delafossite CuO2Y (R-3m)
functional: r2SCAN
volumetric mass density: 5.00 g/cc
ΔE vs. competing phases: 19 meV/atom
atomization energy per atom: 6.02 eV/atom